Computed values

LAK on r2SCAN geometries run on amorphous In-Ga-Zn oxide (In:Ga:Zn = 2:3:1), In atom (bonded to 5 O; 2.82 Å from the defect) at interstitial H (charge +1; as a hydroxyl; nearest metals Ga at 2.4 Å, Zn at 2.8 Å, In at 2.8 Å, In at 3.4 Å and In at 3.5 Å) (remark: such values missed their lab check, which had only other elements; a learned potential made the glass) finished: C_Q(¹¹⁵In) = 175 MHz
HSE06 on r2SCAN geometries run on SiGe (space group F-43m) doped with 7.3×10²⁰ cm⁻³ Bi occupying 3.12% of the Ge sublattice, atomically ordered alloy, neutral dopants on a regular lattice, r2SCAN cell of the dopant-free crystal, SOC off (remark: not checked against measurements) finished: Fermi energy referenced to the CBM (RBA, dopant-free host, same electron density) = 0.242 eV, DOS at the Fermi level in the rigid-band approximation (undoped host, same electron density) = 4.8e+21 per eV per cm³
HSE06 on r2SCAN geometries run on InGaZnO₄ in a low-density amorphous state at 5.53 g/cm³, O atom (neighbours Ga at 1.81 Å (which has 4 O), Ga at 1.86 Å (3 O), In at 2.14 Å (6 O); 3.06 Å from the defect) at an O vacancy (charge 0; the missing O was bonded to 1 Ga and 2 Zn; nearest metals Ga at 1.4 Å, Zn at 1.8 Å, Ga at 2.9 Å, Zn at 3.1 Å and Ga at 3.8 Å) (remark: such values missed their lab check; a learned potential made the glass) finished: ¹⁷O NMR quadrupolar coupling parameter C_Q = 5.39 MHz, quadrupolar asymmetry parameter ηQ = 0.52
ωB97M-V//ωB97X-D3(BJ) run on the gas-phase dissociative ionization e⁻ + PMe2(NHtBu) → PMe2⁺ + NHtBu + 2 e⁻ (remark: not checked against measurements) finished: minimum energy thermochemically required for the reaction at 0 K = 11.05 eV
r2SCAN+rVV10 run on H/Al(100) with 18.9 H atoms nm⁻² adsorbed on the originally clean surface, periodic surface cell, 1.27 nm² in area (remark: from a provisional projection) finished: back-bond strength as mean ICOHP before modification, Al–Al bonds that stay intact at surface Al bonding to 3 added H = -2.06 eV, average back-bond ICOHP to Al after surface modification (unbroken bonds, surface Al with 3 added H) = -1.54 eV
HSE06 run on B4 zinc oxide, Pd_Zn, N↑ − N↓ equivalent to 2 μB at q = 0 and 1 μB at q = -1 (remark: from an extrapolated curve; such values missed their lab check) finished: E_rel (q = -1, from the q = 0 geometry) = 1.00 eV, mean number of phonons emitted (Huang–Rhys factor) on relaxing in charge state -1 from the charge 0 geometry = 47
rev-vdW-DF2 run on 3-layer WS₂ with AbA BcB AbA stacking, stacking listed bottom to top, anions in uppercase (remark: not checked against measurements) finished: mean on-site electrostatic potential of layer 2 with respect to that of layer 1 (layers labeled from the bottom) = -51.6 mV, mean on-site electrostatic potential of layer 3 with respect to that of layer 2 (layers labeled from the bottom) = 51.6 mV
PBEsol on HSE06 geometries run on cubic magnesium oxide (MgO) (Fm3̄m), Hᵢ-Hᵢ associate, charge +1, spin 1/2, about D2h symmetry, nucleus: Mg with 2 H at 1.91 Å and 4 O at 1.95 to 2.07 Å, 2.51 Å from the atom with the most spin, mean of 2 alike (remark: this charge is never the stable one; the isotropic part lacks core polarization) finished: isotropic HFCC of magnesium-25 = -20.0 MHz, magnesium-25 anisotropic HFCC b defined by A∥ = a_iso + 2b = -1.66 MHz
a collision-limit estimate on r2SCAN-D4//PBE0-D3(BJ) run on gas-phase reaction [Sc(SMe)3]2 → 2 Sc(SMe)3 (remark: not checked against measurements) finished: upper limit of log10 k∞ (k∞ in s⁻¹) at 200 °C = -6.8, upper limit of log10 k∞ (k∞ in s⁻¹) at 300 °C = -1.9, upper limit of log10 k∞ (k∞ in s⁻¹) at 400 °C = 1.5
HSE06 run on silicon-I, Zn_Si-Hᵢ associate, charge 0, spin 1/2, about C1 symmetry, nucleus: Si with 4 Si at 2.36 to 2.37 Å, 3.76 Å from the atom with the most spin (remark: probably depends on the cell's size) finished: local spin population from Voronoi analysis = 0.031 electrons, s contribution to the site's PAW-sphere spin magnetisation = 0.001 electrons, net p-electron spin within the atom's projector augmented-wave sphere = 0.013 electrons, Nd↑ − Nd↓ in the atom's PAW sphere = 0.001 electrons
B2GP-PLYP-D3(BJ)//ωB97X-D3(BJ) run on gaseous ZrI2, name: zirconium diiodide (remark: not checked against measurements; a ground state's spin is unsure) finished: EA_ad = 1.59 eV
transition-state theory on rev-vdW-DF2//r2SCAN+rVV10 run on clean Pt(111) surface, reaction MoCl5 → MoCl4* + Cl* at a full inhibitor layer of ethanol (bound by EtOH → C2H5O* + ½ H2; 4.2 per nm²), A = 1.67 nm², P = 10 Pa (remark: not checked against measurements; from a constrained structure, not a true saddle; the reference layer relaxed to a lower form; with estimated vibrations) finished: log10 of the surface reaction rate constant relative to the adsorbed state, k in s⁻¹, T = 400 °C = 10.4
r2SCAN run on amorphous multicomponent oxide with In, Ga and Zn cations in a mole ratio of 4:2:3, O atom (bonded to 2 In and 1 Zn; 3.53 Å from the defect) at an O vacancy (charge +2; the missing O was bonded to 2 In and 1 Zn; nearest metals Zn at 2.0 Å, In at 2.4 Å, In at 2.6 Å, In at 3.1 Å and Zn at 3.1 Å) (remark: such values missed their lab check; a learned potential made the glass) finished: ¹⁷O NMR quadrupolar coupling parameter C_Q = 4.38 MHz, quadrupolar asymmetry parameter ηQ = 0.47
r2SCAN+rVV10 run on MgCp2 adsorbed on a free monolayer of MoS2, 0.72 intact molecules per nm² (remark: not checked against measurements) finished: adsorption energy (negative if bound) = -0.52 eV
r2SCAN run on an O vacancy near the interface of amorphous SiO2 on amorphous InGaZnO4 (model 2), 3.2 Å into the amorphous InGaZnO4 from interface 1, at a site bonded to 2 Ga + 1 Zn (remark: one site in one model; the glass itself may hold the carrier; a nearby site is lower; a lower state of another sort isn't counted; not converged with the cell's size; a lower structure may be missing; the same calculation in HSE06 missed its lab check) finished: E(+2/0) − EV, with EV of amorphous InGaZnO₄ = 1.36 eV
RPBE + transition-state theory with r2SCAN vibrations run on cubic ruthenium monosilicide (RuSi) (Pm3̄m), no deviation from stoichiometry (remark: the same calculation in r2SCAN missed its lab check on diffusion in compounds; a lower path may exist) finished: Arrhenius activation energy of the Si net-transport diffusion coefficient (not the tracer one) at 300 °C = 2.43 eV, base-10 logarithm of the net-transport diffusion coefficient of silicon, as distinct from its tracer value, in cm²/s at 100 °C = -33.3, base-10 logarithm of the net-transport diffusion coefficient of silicon, as distinct from its tracer value, in cm²/s at 300 °C = -21.8, base-10 logarithm of the net-transport diffusion coefficient of silicon, as distinct from its tracer value, in cm²/s at 400 °C = -18.6
DD-PBE0 on HSE06 geometries run on monoclinic HfO2 (P21/c), Ru on Hf's site, charge +1, spin 3/2, about C1 symmetry, nucleus: Hf with 7 O at 2.03 to 2.22 Å, 3.18 Å from the atom with the most spin (remark: hardly checked against measurements for such a metal; the isotropic part lacks core polarization) finished: A_iso(¹⁷⁷Hf) = 9.20 MHz, axial part (A∥ − A_iso)/2 of the ¹⁷⁷Hf hyperfine tensor = 0.83 MHz
r2SCAN run on GaAs (F-43m) with Ge on 1.56% of the As sites (3.4×10²⁰ cm⁻³), periodic array of neutral dopants, at the undoped r2SCAN lattice, no spin-orbit coupling (remark: not checked against measurements) finished: E_VBM − EF (pristine host, rigid bands, equal hole concentration) = 0.143 eV, N(EF) of the undoped host with rigid bands at the same hole concentration = 3.7e+21 per eV per cm³
r2SCAN+rVV10 run on SiMe3(NEt2) adsorbed on bare Mo(110), coverage 0.89 per nm², intact finished: net Bader charge of the adsorbate = -0.14 e, adsorbate-induced work function change = -1.45 eV
r2SCAN run on alpha-alumina (R3̄c), C_O, charge -2, C1 symmetry, local vibrational mode: the highest of 2 (remark: its lab check passed, but had no case like this) finished: harmonic vibrational frequency shift on substituting ¹³C for the defect's ¹²C = -32.1 cm-1
r2SCAN on r2SCAN+rVV10 geometries run on La in place of Hf paired with a vacancy of O at the 180° domain wall on (100) in polar orthorhombic (Pca21) HfO2, with the tetragonal pattern reversed and the polar layers in register, charge +1, defect at (0, 0, 0) and (-0.25, -0.25, -0.25) of the non-polar parent's cell, 3-fold O site, one defect per 51 Å² of wall (remark: not checked against measurements; the defect changes its form as the wall passes; uncorrected for its images' field, which can attract the wall) finished: abs(E_domain 1 − E_domain 2) of the defect = 1.541 eV
PBEsol run on antipolar orthorhombic (Pbca) ZrO2 with Be on 9.38% of the cation sites and compensating vacancies on 4.69% of the O sites, stress-free, one quasi-random Zr29Be3O61 cell (remark: not checked against measurements; a more distorted form of the stress-free polar phase is lower) finished: energy difference from the polar Pca2_1 phase, E − E(Pca2_1) = -18.6 meV per formula unit
PBEsol run on C54-titanium disilicide, N_Si (remark: not checked against measurements) finished: lowest principal elastic dipole moment (positive sign: defect expands the lattice) = -12.3 eV, middle principal value of the elastic dipole tensor Pij (positive = expands the crystal) = -4.9 eV, P1 (elastic dipole principal values ordered P1 ≥ P2 ≥ P3, positive for dilatation of the crystal) = -0.8 eV
transition-state theory on r2SCAN+rVV10 run on 4H-SiC(0001):H (one Si–H bond per topmost Si), bis(ethylcyclopentadienyl)ruthenium adsorbed, A = 0.98 nm², P = 10 Pa (remark: not checked against measurements; crowded by its periodic images; on the hexagonally stacked one of this polytype's two terraces) finished: log₁₀ of the equilibrium fractional surface coverage of the undissociated molecule at 250 °C, reactions excluded = -7.8
r2SCAN+rVV10 run on non-crystalline Y₂Si₂O₇, reaction Y-O + HF → Y-F + H-O of one molecule with one Y-O bond, at one 2.44 Å bond picked as typical, with the attacked Y bonded to 7 O, and the leaving O to 1 Si and 2 Y at angles of 102° and 136° to the bond, in the product (remark: a learned potential made the glass; other bonds change too; the molecule falls apart with no barrier) finished: distance of the departing oxygen atom from the attacked yttrium atom = 3.19 Å, Y–F distance (attacked atom to the molecule's F) = 2.18 Å, interatomic distance between the reacting molecule's F and the migrating H = 3.29 Å, internuclear distance r from the migrating H to the leaving-group O = 0.98 Å
r2SCAN on PBEsol geometries run on cubic purple plague (AuAl₂) (Fm3̄m), randomly distributed Au vacancies, defect-to-lattice-site ratio 5.8:100, corresponding to 17% of the gold positions (remark: many defects may have changed form on relaxing) finished: density of states at the Fermi level = 0.29 states/(eV atom)
LAK on r2SCAN geometries run on Nb-doped SnO₂ (P42/mnm, 3.12% of Sn sites substituted, 8.6×10²⁰ cm⁻³), periodic dopants in charge state q = 0, undoped lattice parameters from r2SCAN, w/o SOC (remark: not checked against measurements; dopant states pin the Fermi level, so the carrier count is an estimate) finished: VBM shift upon doping, with host-core alignment = 0.002 eV, spectral weight retained by the valence band edge = 100 %, projection of the VBM state onto Nb = 0.0 %, minority-minus-majority spin splitting of the valence band maximum (VBM) = -0.002 eV, ΔEC on doping (host-core aligned) = 0.108 eV, Bloch character retained by the conduction band edge = 95 %
r2SCAN+rVV10 run on wz-ZnO with a cation-site Be concentration of 41.7%, fully relaxed, single Zn₂₈Be₂₀O₄₈ SQS finished: calculated density = 5.085 g/cc, ω_eff,⊥ of the polar phonons (⊥ c) = 473 cm-1, effective polar phonon frequency along c = 471 cm-1
r2SCAN ΔSCF on r2SCAN+rVV10 geometries run on Ru(0001)-p(2×2)-O (θ = 1/4, hcp sites), N atom (bonded to H, C and N; donating an H bond to O) of intact adsorbed 1,2,4-triazole, 0.99 nm⁻² coverage (remark: its lab check passed, but had no case like this) finished: nitrogen 1s electron binding energy below the Fermi level after calibration against a single experimental peak = 400.83 eV
one-shot HSE06 on r2SCAN+rVV10 orbitals and geometries run on free-standing (101) slab of tetragonal (P42/nmc) ZrO₂ with 3 cation layers, indices based on a 3.6 × 3.6 × 5.2 Å unit cell, bare surfaces (remark: not checked against measurements; the k-mesh can miss a band edge) finished: ionization energy averaged over both surfaces = 7.90 eV, electron affinity referenced to the mean vacuum level of the two surfaces = 2.41 eV, calculated energy band gap (counting any surface states) = 5.49 eV
TASK on r2SCAN geometries run on crystalline InP (F-43m) containing 6.25 Bi_P impurities per hundred P sites (1.2×10²¹ cm⁻³), ordered neutral dopants, r2SCAN+rVV10 lattice parameters of the pristine host, spin-orbit coupling neglected (remark: not checked against measurements) finished: no. of free carriers per dopant (host conduction or valence band) = 0.00
r2SCAN-D4/SMD//B3LYP-D4 with no outer waters run on ligand-exchange equilibrium [TaO(OH)₃(H₂O)₂] + C₄H₆O₄ ⇌ [TaO(C₄H₅O₄)(OH)₂(H₂O)₂] + H₂O in water, ligand, in any protonation state: succinate (remark: not checked against measurements, and ωB97M-V/SMD's mean absolute error on binding constants is 8.1 log units) finished: base-10 logarithm of the equilibrium constant at 25 °C = 4.3